First-principles data

We ran AM05 on SnHfSi2O7 (C2) and found that its orientationally averaged electronic relative permittivity ε_r,∞ is 4.040 and its polarization-averaged long-wavelength refractive index is 2.010.

When CuPdScGe2 (I-4m2) (-3.6% (001) biaxial strain, out-of-plane dimension fixed) is calculated with hybrid DFT (HSE06) (remark: without LO-TO splitting), the highest phonon wavenumber at q = 0 (without LO–TO splitting) is 344 cm⁻¹.

When PdSrP (I41md) (-1.5% strain applied along the [100] axis) is calculated with HSE12, the calculated band gap is 0.00 eV.

When rhombohedral lanthanum aluminate (R-3c) is calculated with r2SCAN+D4, the static dielectric constant κ is 26.2. Experiment gives it a static permittivity of 24 (rhombohedral perovskite, approximate value).

We ran PET-OMat-S (machine-learned potential) on OsLaSi3 (I4mm) and found that its volume is 18.5 Å³ per atom.

When Co2MoTi3 (Fmm2) is calculated with DFT-PBEsol, the calculated band gap is 0.00 eV.

We ran HISS+SOC on Sc3GaN (Pm-3m) and found that its calculated band gap is 0.00 eV.

We ran DFT (LDA) on Al6GaSb4As3 (R3m) and found that its hole effective mass m_h* harmonically averaged over directions is 0.173 mₑ.